First-principles data

When substitutional Cl on the Al sublattice at the (211) twin boundary in θ-CuAl2 (optimal segregation site, A = 0.74 nm² per solute atom) is calculated with DFT-r2SCAN, the minimum Cl-Al distance from the solute is 2.33 Å, the minimum Cl-Cu distance from the solute is 3.12 Å, the QTAIM charge of the Cl solute is -1.06 e and the Voronoi atomic volume of segregated Cl is 18.6 Å3.

When a Ga atom (with a share of the trapped electrons; neighbours O at 1.93, 2.03, 2.03 and 2.07 Å; nearest metal Ga at 2.60 Å; 1.21 Å from the defect) at an O vacancy holding one H (charge -1; as H on metal; the missing O was bonded to 1 In, 1 Ga and 2 Zn; nearest metals Ga at 1.2 Å, Ga at 1.7 Å, Ga at 2.8 Å, Zn at 3.0 Å and In at 3.3 Å) in melt-quenched amorphous InGaZnO4 (quench rate 3 K/ps) is calculated with HSE06 ΔSCF on r2SCAN geometries (remark: not checked against measurements; a learned potential made the glass; it may ionize in a larger cell; metals trap two of the electrons, and in HSE06 such forms are almost never as stable as charge +1; without the cell's charged background, about 0.2 eV higher per unit of positive charge), the Ga 2p core-level shift (CLS) from the mean Ga binding energy in the pristine film is -0.49 eV.

When the gas-phase reaction SiH3Br → SiH2Br + H is calculated with rev-vdW-DF2//PBE0-D3(BJ) (remark: not checked against measurements), the enthalpy of reaction at 298 K is 368.2 kJ/mol.

We ran r2SCAN+rVV10 on a neutral Te atom on P's site in H-capped InP(001)-2×2 (dimers with one H each, 1.39 nm² simulation cell) (remark: includes a rearrangement of the surface) and found that its mean length of the Te atom's bonds to the host (in the top atomic layer (a covered site)) is 2.91 Å.

We ran DFT (LDA) on a parallel bilayer of HfS2 on H-MoTe2 sliding from AbA BcA to AbA CaB stacking (stacking listed bottom to top, anions in uppercase, layers strained to a common in-plane lattice constant) (remark: not checked against measurements) and found that its unit-cell parameter is 3.511 Å.

When the gas-phase reaction NH2Cl → NH2 + Cl is calculated with a collision-limit estimate on r2SCAN-D4//PBE0-D3(BJ) (remark: not checked against measurements), the common logarithm of an upper bound on the high-pressure-limit rate constant in s⁻¹ at 200 °C is -10.5, the common logarithm of an upper bound on the high-pressure-limit rate constant in s⁻¹ at 300 °C is -5.8 and the common logarithm of an upper bound on the high-pressure-limit rate constant in s⁻¹ at 400 °C is -2.5.

When beta′-TaRu (structure optimized with r2SCAN) is calculated with r2SCAN + spin-orbit coupling (remark: the lattice has imaginary phonons at 295 K in one or more functionals), the average carrier speed at the Fermi level is 5.78 ×10⁵ m/s.

We ran DFT-r2SCAN on tetragonal (P42/nmc) HfO2 with Pr on 6.25% of the cation sites and compensating vacancies on 1.56% of the O sites (stress-free, one quasi-random Hf30Pr2O63 cell) (remark: not checked against measurements; the tetragonal cell is distorted, and is tetragonal only on average; the cell is held, and may deform if free) and found that its mean optical dielectric constant is 4.66.

We ran ωB97M-V//r2SCAN+rVV10 on the reaction Al(CH3)* + F* + Al(CH3)3(g) → Al(CH3)2* + AlF(CH3)2(g) at a top Al atom (originally bonded to 4 F and 2 O) on amorphous AlOF (in a rebuilt form of the surface, 1.39 nm² cell) (remark: not checked against measurements; a state may be metastable; one site of one small amorphous model) and found that its reaction energy of the ligand's uptake is 0.80 eV.

We ran r2SCAN+rVV10 on single Mn atom on freestanding pristine monolayer GaS (remark: not checked against measurements; assumes that the spin changes freely) and found that its through-plane migration barrier across the sheet from the deepest site is 1.42 eV.

When a native Al interstitial in ruthenium aluminide (space group Pm-3m) is calculated with DFT-r2SCAN (remark: not checked against measurements; its lowest form is Al on Ru's site plus Ru interstitial; a lower path may exist; uses lower magnetic states in which it wasn't relaxed), the volume of migration is -1.1 Å3, the harmonic transition state theory (hTST) attempt frequency is 7.7 THz and the modulus of the transition state's imaginary vibrational frequency is 2.2 THz.

We ran RPBE//rev-vdW-DF2 on the SiClF2/TiSi2(021) adsorption system (C49 phase, Si outermost layer, axes ordered a < c < b) (remark: the same calculation in rev-vdW-DF2 missed its lab check) and found that its E_form using HF, SiH4, HCl and H2 gases as references is -3.14 eV.